First-principles data

According to DFT (r2SCAN), a phosphorus dopant on a tellurium site in rhombohedral CaGeTe₂ (R3̄m) (1 in every 14 substituted) has a unit cell dimension a of 4.324 angstrom, a lattice parameter c of 21.76 angstrom, a ⟨d⟩ from the doped site to its 6 NNs of 2.812 angstrom and a change in average atomic volume of -1.913 %.
At the DFT (r2SCAN) level, tetragonal MoW₄Ta₃ (P4/mmm) shows a unit cell dimension a of 3.206 angstrom and a lattice parameter c of 12.85 angstrom.
According to DFT (r2SCAN), trigonal NiScMg (P31m) has a unit cell dimension a of 6.986 angstrom and a lattice parameter c of 3.729 angstrom.
According to DFT (r2SCAN), Nb3V2N5 (P-6m2) has a unit cell dimension a of 2.878 angstrom and a lattice parameter c of 13.90 angstrom.
At the DFT (r2SCAN) level, a copper dopant on a cobalt site in monoclinic CoCa₂C₂N₂ (C2/c) (1 in every 4 substituted) shows a unit cell dimension a of 10.99 angstrom, a cell parameter along the b axis of 7.297 angstrom, a lattice parameter c of 4.934 angstrom, a ⟨d⟩ from the doped site to its 4 NNs of 2.048 angstrom and a change in average atomic volume of 0.950 %.
At the DFT (r2SCAN) level, monoclinic Tl₂ScSbTe₄ (P2/m) shows a unit cell dimension a of 7.601 angstrom, a cell parameter along the b axis of 4.358 angstrom and a lattice parameter c of 8.397 angstrom.
At the DFT (r2SCAN) level, a chromium dopant on a tungsten site (site 3 of 3) in monoclinic AlW₅Ta₆ (C2/m) (1 in every 10 substituted) shows a unit cell dimension a of 7.861 angstrom, a cell parameter along the b axis of 13.70 angstrom, a lattice parameter c of 4.539 angstrom, a ⟨d⟩ from the doped site to its 14 NNs of 2.956 angstrom and a change in average atomic volume of -0.983 %.
According to r2SCAN+D3(BJ), tetragonal SnYSe₂O (P4/nmm) has a unit cell dimension a of 3.864 angstrom and a lattice parameter c of 14.90 angstrom.
According to r2SCAN+D3(BJ), trigonal Sn₂ZrHf₂Se₁₀ (P3̄m1) has a unit cell dimension a of 3.788 angstrom and a lattice parameter c of 31.08 angstrom.
At the DFT (r2SCAN) level, a barium dopant on a strontium site in orthorhombic Y₂SrO₄ (Cmcm) (1 in every 4 substituted) shows a unit cell dimension a of 3.382 angstrom, a cell parameter along the b axis of 11.19 angstrom, a lattice parameter c of 11.18 angstrom, a ⟨d⟩ from the doped site to its 6 NNs of 2.684 angstrom and a change in average atomic volume of 1.657 %.
At the DFT (r2SCAN) level, Ge substituting for Ti (6-fold site) in TiO (P-62m) (1 in 18) shows a unit cell dimension a of 4.987 angstrom, a lattice parameter c of 2.920 angstrom, a ⟨d⟩ from the doped site to its 6 NNs of 2.284 angstrom and a change in average atomic volume of 2.210 %.
At the DFT (r2SCAN) level, L12 Ni₃Si shows a unit cell dimension a of 3.464 angstrom. Experimentally, it has a = 3.497 Å (L1_2).
At the DFT (r2SCAN) level, a silicon dopant on a gallium site in rhombohedral Al₂GaPt₄Y (R3̄m) (1 in every 4 substituted) shows a unit cell dimension a of 4.248 angstrom, a lattice parameter c of 25.88 angstrom, a ⟨d⟩ from the doped site to its 8 NNs of 2.513 angstrom and a change in average atomic volume of -0.368 %.
At the DFT (r2SCAN) level, monoclinic Sc₈S₄AsSe₇ (C2) (short dopant–dopant distance) shows a unit cell dimension a of 16.64 angstrom, a cell parameter along the b axis of 11.64 angstrom, a lattice parameter c of 12.32 angstrom and a shortest As···As pair distance d_min of 2.541 angstrom.
At the DFT (r2SCAN) level, Na substituting for Zr in Sc3Zr3MnAs2 (P31m) (1 in 9) shows a unit cell dimension a of 7.398 angstrom, a lattice parameter c of 3.796 angstrom, a ⟨d⟩ from the doped site to its 12 NNs of 3.087 angstrom and a change in average atomic volume of 0.774 %.
At the DFT (r2SCAN) level, a tantalum dopant on a tin site in stannite-type SnCdCu₂Se₄ (1 in every 4 substituted) shows a unit cell dimension a of 5.858 angstrom, a lattice parameter c of 11.40 angstrom, a ⟨d⟩ from the doped site to its 4 NNs of 2.448 angstrom and a change in average atomic volume of -0.453 %.